formula; space group; case; method; remark; result
Rb6PdGe4Cl24(201) slab; C2/m, monoclinic; -; DFT-r2SCAN; -; γ_surf 0.08 J m-2
AuSbTe; P212121, orthorhombic; -; r2SCAN+rVV10; -; "shear modulus G 19 GPa; modulus of elasticity in tension 47 GPa"
BeCo2S4(311) slab; Fd-3m, cubic; no spin; DFT-r2SCAN; may be polar; γ_surf 1.06 J m-2
VSi(BO3)2; R-3, rhombohedral; -; r2SCAN+U; -; theoretical band gap 3.62 eV
Tb3Cu3Sb4; I-43d; -; r2SCAN, of the electrons alone, at long wavelengths; -; "optical anisotropy Δn 0.000; n 4.787"
Zn3MnO4; P-43m, cubic; -; r2SCAN+U; -; "density 5.36 g/cc; E_compound − E_competing phases 24 meV per atom"
Li2RhAs; F-43m; -; phonons alone in r2SCAN, at 300 K; -; electron MFP at 300 K from r²SCAN 2.3 nm
Ca2Cu9Au; Pmmm; -; phonons alone in r2SCAN, at 300 K; -; electron MFP at 300 K from r²SCAN 16.6 nm